Calculated properties

MgCuP [Pnma], interstitial H (H_i) / DD-RSH-CAM / (+1/0) defect level above the top of the valence band 0.50 eV / (+1/0) defect level below the bottom of the conduction band 0.00 eV
NaNb3O8 [Ibam], (011) surface, ending in O over O and 2 O / r2SCAN meta-GGA / outward relaxation of surface O atoms relative to the slab center 0.06 Å
(GaxAl1−x)2Se3 (x = 0.625) [Cc], random solid solution / r2SCAN meta-GGA / average Ga–Se bond length 2.43 Å / average Al–Se bond length 2.41 Å
SrCu2O4 [I41/a], Cl replacing O (ClO), in equilibrium with the phases into which the crystal would decompose / r2SCAN with HSE06 band edges / defect formation energy at the valence band maximum (q = +1) 0.91 eV / defect formation energy at the valence band maximum (q = 0) 2.56 eV / defect formation energy at the valence band maximum (q = -1) 5.40 eV
strontium copper tungstate (001) surface [I4/m], top layer O, then 2 Sr, from the bulk band edges / r2SCAN meta-GGA / valence band maximum below the vacuum level 3.97 eV
Ti3C2O (10-1) surface [C2/m], top layer Ti3C2O, then Ti3C2O / r2SCAN meta-GGA / outward relaxation of surface O atoms relative to the slab center -0.01 Å / outward relaxation of surface C atoms relative to the slab center 0.04 Å
Sr2Cu0.25Pd0.75O3 [Immm], random solid solution / r2SCAN meta-GGA / formation energy from the elements -2.29 eV per atom
V5As3 [I4/mcm], (110) surface, ending in half a plane of As over 2 V / r2SCAN meta-GGA / sphere-integrated magnetic moment of the topmost vanadium atoms 1.65 μB
Ba2Si5N8 [Pmn21], Ba-site vacancy (VBa), site 2a at 0 0.12 0, in the growth that favours it most / r2SCAN with HSE06 band edges (remark: further charges may be stable) / ΔHf (EF = E_VBM + Eg/2) 1.65 eV
MgGeN2 [Cm], Co on Mg's site, site 2a at 0 0 0 / r2SCAN with HSE06 band edges (remark: further charges may be stable) / number of unpaired spins in charge state 0 3
MgPdPt2O6 [Cmmm], O-site vacancy (VO), site 8p at 0.21 0.37 0 / HSE06 hybrid DFT / (0/−1) defect level above the top of the valence band 1.19 eV / (0/−1) defect level below the bottom of the conduction band 0.98 eV / (−1/−2) defect level above the top of the valence band 2.00 eV / (−1/−2) defect level below the bottom of the conduction band 0.16 eV
Li2In2SiSe6 [Cc], Mg replacing In (MgIn), site 4a at 0.02 0.4 0.31 / r2SCAN+rVV10 with HSE06 band edges / spectral width of the emission at T = 300 K (e⁻ capture, initial q = 0) 0.48 eV
BaCu2Se2 [Pnma], Br replacing Se (BrSe), site 4c at 0.34 0.25 0.46, in the growth that favours it most / r2SCAN with HSE06 band edges (remark: further charges may be stable) / ΔHf (EF = E_VBM + Eg/2) 1.79 eV
beta-silicon nitride, interstitial Mg (Mg_i) / HSE06 hybrid DFT (remark: further charges may be stable) / (+2/+1) defect level above the top of the valence band 4.17 eV / (+2/+1) defect level below the bottom of the conduction band 1.60 eV / (+1/0) defect level above the top of the valence band 4.75 eV / (+1/0) defect level below the bottom of the conduction band 1.01 eV
ordered AgGaTe1.5S0.5 (11-1) surface [C2], top layer GaTe, then Te, from the bulk band edges / r2SCAN+rVV10 / valence band maximum below the vacuum level 5.33 eV
BaGdAuSe3 (130) surface [Cmcm], top layer Au, then BaSe, from the bulk band edges / r2SCAN+rVV10 / EA 2.68 eV